1. Si, Pt_Si-N_Si complex, charge 0, spin 1/2, about C1 symmetry, nucleus: Si with 3 Si at 2.35 to 2.36 Å and 1 Pt at 2.37 Å, 2.37 Å from the atom with the most spin: HSE06 (remark: this charge is never the stable one; the isotropic part lacks core polarization) smallest-magnitude principal value of the ²⁹Si hyperfine tensor -124 MHz, ²⁹Si hyperfine parameter A2 (principal values ordered by magnitude) -126 MHz, largest-magnitude principal component of A(²⁹Si) -184 MHz
2. FE KNbO₃ (tetragonal, P4mm, (001) orientation) contacted on both sides by VN(001) electrodes shorted together, 17 cation planes thick, ending in KO, rock-salt VN strained to fit the film, abrupt single-domain model, polarity named as it started, at the interface that the polarization points toward: r2SCAN+rVV10 (remark: not checked against measurements; the film lost most of its polarization as it relaxed) out-of-plane separation Δz between the film's outermost cations and the electrode's terminating plane 2.66 angstrom, corrugation of the electrode plane nearest the film 0.82 angstrom, area-normalized Bader charge of the adjacent half-electrode 2.81 e/nm², mean Bader charge on the outermost oxygen atoms of the film -1.08 e, Δz_max of the film's O beyond its outermost cations 0.50 angstrom
3. 4H-SiC(0001), with one H on each top Si atom, after replacing 1.0 H per nm² by F, removal of one surface atom as SiF(g), simulation cell with a 0.98 nm² cross-section parallel to the surface: rev-vdW-DF2//r2SCAN+rVV10 (remark: not checked against measurements; an upper bound; on the hexagonally stacked one of this polytype's two terraces) minimum removal energy over the sites sampled, any ligands coming from the surface 9.36 eV
4. gaseous SbCl3(PH3)⁺, doublet, in loosely held pieces, cation of: trichloro(phosphine)antimony: ωB97X-D3(BJ) (remark: DFT may falsely share the charge between the ion's pieces) minimum interatomic separation between Sb and Cl 2.294 angstrom, internuclear separation R(Sb–P) 3.822 angstrom
5. Ga(C₂H₈N₂)(H₂O)₄³⁺ (aq), octahedral, singlet, ligand bound by 2 amine N; ligand, in any protonation state: ethylenediamine: B3LYP-D4/C-PCM with 12 explicit outer waters mean length of the Ga–N bonds to the ligand's amine donors 2.074 angstrom, mean bond length ⟨Ga–Ow⟩ 2.015 angstrom, number of solute–H···OH₂ hydrogen bonds to the outer waters 9, count of accepted hydrogen bonds from outer-sphere water 1
6. Hf₀.₅Zr₀.₅O₂:(Sc,Ta) in the polar Pca2₁ phase, on 6.25% and 6.25% of cation sites respectively, zero external stress, random alloy modelled by one Hf₁₄Zr₁₄Sc₂Ta₂O₆₄ SQS: r2SCAN+rVV10 mean qB(Sc) 2.13 e, mean qB(Hf) 2.73 e, mean qB(Zr) 2.69 e, mean qB(Ta) 3.04 e, mean qB(O) -1.35 e
7. YPdSi in Pmmn, r²SCAN meta-GGA geometry, axes labelled b, c, a from longest to shortest: r2SCAN + Boltzmann transport with a constant mean free path (remark: not checked against measurements) transverse orbital magnetoresistance ratio averaged over three axes for field times mean free path of 100 T nm 2.3 %, transverse orbital magnetoresistance ratio averaged over three axes for field times mean free path of 1000 T nm 46 %, three-axis-averaged longitudinal orbital magnetoresistance at Bλ = 100 T·nm 0.83 %, three-axis-averaged longitudinal orbital magnetoresistance at Bλ = 1000 T·nm 11 %
8. clean (0001) surface of ruthenium, (cyclopentadienyl)trimethoxohafnium adsorbed on a full inhibitor layer of aniline (bound by aniline → C6H6N* + ½ H2; 1.9 per nm²), cell footprint 1.57 nm²: optB88-vdW//r2SCAN+rVV10 (remark: not checked against measurements) molecular adsorption energy, E(surface + molecule) − E(surface) − E(molecule) -1.05 eV
9. amorphous Si₃N₄ with surface densities of 4.3 NH₂ and 4.3 NH per nm², HfCl4 adsorbed on a full inhibitor layer of trichloro(propyl)silane (bound by Si(nPr)Cl3 + H* → SiC3H7Cl2* + HCl; 2.6 per nm²), cell footprint 1.16 nm²: r2SCAN+rVV10 (remark: one patch of a glass that a learned potential made; the slab has a lower form) minimum Hf(molecule)–Cl(inhibitor) distance 3.06 angstrom, h(Hf) of the precursor above the uppermost heavy atom of the unperturbed layer -0.2 angstrom, adsorbate net charge from Bader analysis -0.02 e
10. HCl-covered hydroxylated monoclinic HfO₂(-111) (terminal OH 2.3 nm⁻², bridging OH 2.3 nm⁻², HCl 3.1 nm⁻²), reaction HCl(g) → HCl(surface, split or whole), simulation cell with a 1.31 nm² cross-section parallel to the surface: RPA@PBEsol//r2SCAN+rVV10 (remark: not checked against measurements; a rebuilt layer, which a real surface needn't reach) average reaction energy from zero to this coverage -1.59 eV
11. brookite TiO₂ in Pbca: rev-vdW-DF2 minimum O-O distance 2.509 angstrom, shortest oxygen-titanium distance 1.860 angstrom, minimum Ti-Ti distance 2.956 angstrom
12. CsCl-type RuSi, orientation-averaged, single crystal, diffuse surface scattering (p = 0): r2SCAN + SOC + a Boltzmann size-effect model (remark: not checked against measurements; its bulk resistivity comes from a calculation that missed its lab check) ρ(295 K) of a square wire, w = h = 5 nm 39.6 μΩ cm, ρ(295 K) of a square wire, w = h = 10 nm 22.5 μΩ cm, ρ(295 K) of a square wire, w = h = 20 nm 13.6 μΩ cm, ρ(295 K) of a square wire, w = h = 50 nm 8.16 μΩ cm
13. 6-cation-layer free-standing (001) slab of C2/m θ-Al₂O₃, 5 H₂O adsorbed per side per 34 Å², (2×1) surface unit cell, indices of the 11.8 × 2.9 × 5.6 Å bulk cell: r2SCAN on r2SCAN+rVV10 geometries (remark: not checked against measurements; some molecules are loosely bound and turn easily; sensitive to the arrangement of H) magnitude of the vacuum-level step across the film 0.01 eV
14. TiN(111)/orthorhombic Hf₀.₅Zr₀.₅O₂/TiN(111) stack with 5.6 additional O atoms per nm², Zr atom (bonded to 8 O at 2.01 to 2.54 Å; 2.7 Å into the orthorhombic Hf0.5Zr0.5O2 from the electrode's outer plane that the polarization points away from) in a stack: LAK ΔSCF on r2SCAN geometries (remark: atoms' shifts narrowly missed their lab check; one small model of the interface; the oxide has a head-to-head domain wall; a final state screened by an electron from the metal, up to 1 eV under the poorly screened one; the oxide's binding energies are probably too high) offset of the solid's Fermi-referenced Zr 3d binding energy from the vacuum-referenced Zr 3d ionization energy of gaseous ZrF₄ -9.45 eV
15. TiSi₂ in Fddd, C54 structure, axes b < a < c, in biaxial tension in (100), equal strains in the plane, free along its normal: r2SCAN (remark: past the first instability in r2SCAN) average in-plane true stress at 10% biaxial strain 25.8 GPa, average in-plane true stress at 12% biaxial strain 27.0 GPa, average in-plane true stress at 14% biaxial strain 26.8 GPa, average in-plane true stress at 16% biaxial strain 23.6 GPa
16. interstitial H in a stack of orthorhombic Hf0.5Zr0.5O2 between W(001) electrodes, 3.0 Å inside the electrode from interface 1, 7.5×10¹³ per cm²: LAK (remark: one site in one model; not checked against measurements) formation energy with the electron reservoir at the electrode Fermi level and H₂ molecules as the atomic reservoir 0.72 eV
17. gas-phase reaction P(NMe2)3 → P(NMe2)2 + NMe2: ωB97M(2)//PBE0-D3(BJ) (remark: not checked against measurements) ΔH_diss(298 K) of the bond 297.7 kJ mol⁻¹
18. isolated neutral H–Sr diatomic system, putative electronic ground state: scalar-relativistic r2SCAN E(HOMO) at a distance of 0.05 Å -3.31 eV, E(HOMO) at a distance of 0.07 Å -3.34 eV, E(HOMO) at a distance of 0.1 Å -3.84 eV, E(HOMO) at a distance of 0.125 Å -3.85 eV, E(HOMO) at a distance of 0.15 Å -3.88 eV, E(HOMO) at a distance of 0.2 Å -3.82 eV
19. a-InZnO (In:Zn = 2:1), O atom (bonded to 3 In and 1 Zn at 1.96 to 2.41 Å), defect-free quenched configuration #1: r2SCAN (remark: such values missed their lab check; a learned potential made the glass) ¹⁷O NMR quadrupolar coupling parameter C_Q 3.32 MHz, ηQ 0.64
20. Ru at the Σ9 symmetric tilt GB in bcc Mo with boundary plane (114) and tilt axis [1-10], on Mo sites, solute coverage 4.75 atoms/nm²: r2SCAN shortest ruthenium-molybdenum distance 2.50 angstrom, Ru solute Bader net charge -1.02 e, solute-induced expansion normal to the boundary (relative to the clean boundary) -0.14 angstrom
21. adsorbate-free AlN(10-10), etch step CH3F(g) → CH3 (on 1 N) + F (on 1 Al) (CH3F breaking its C-F bond), computational cell spanning 0.93 nm² in the surface plane: r2SCAN+rVV10 change Δp in the outward component of the cell's electric dipole moment from the starting surface to the final state with products adsorbed -0.17 e Å
22. wurtzite GaN:O with 6.25% anion-site substitution and 2.08% of cation sites vacant for charge compensation, fully relaxed Ga₄₇N₄₅O₃ supercell: HSE06 (remark: the same calculation in r2SCAN+rVV10 missed its lab check) high-frequency dielectric constant perpendicular to the c axis 4.95, high-frequency dielectric constant parallel to the c axis 5.07
23. Mg in place of one Al atom in the top plane of the Al/Rh-terminated RhAl(110) surface: RPBE on rescaled rev-vdW-DF2 geometries (remark: the same calculation in rev-vdW-DF2 missed its lab check on pure metals) energy to replace one aluminum atom with magnesium using the elemental solids as reservoirs 0.50 eV, segregation energy relative to the equivalent site 4.3 Å below the surface (negative if this site is favored) -0.29 eV
24. gas-phase ion-pair formation e⁻ + Re(O)Me → ReO⁻ + CH3⁺ + e⁻: B2GP-PLYP-D3(BJ)//ωB97X-D3(BJ) (remark: not checked against measurements) thermochemical threshold at 0 K 11.66 eV